First-principles data

compound	symmetry	case	experimental value	method	bulk elastic modulus [GPa]
Co1 Ni3	#129	-	-	DFT-PBEsol	235
S1 Sn5 Te4	#12	-	-	PET-MAD-S 1.6 (machine-learned potential)	40
Co4 In3 Mg1	#123	-	-	DFT-PBEsol	139
Co1 Mo4 Ti1	#12	-	-	PET-OMat-S (machine-learned potential)	202
Ba1 Na1 Sb1 Zn1	#216	-	-	PET-OMat-S+D3(BJ) (machine-learned potential)	27
Cu1 H1	#225	-	Cu1 H1 (P63mc): bulk modulus = 72.5 GPa (298 K, DAC XRD compression)	DFT (LDA)	173
Cs2SnF6	Fm-3m	-	-	SevenNet-l3i5 (machine-learned potential)	12
VCrPt14	Imm2	-	-	SevenNet-0 (machine-learned potential)	250
Hf5 Ru3	#123	with the lattice vectors of Ti5Ru3	-	DFT (r2SCAN)	333
Co4 Mo1 Ta5	#123	-	-	EAM (force field)	172
Ag1 Cu5	#189	-	-	DFT-PBEsol	155
Cu4 Pd1 Pt1 Zn6	#139	-	-	DFT-PBEsol	150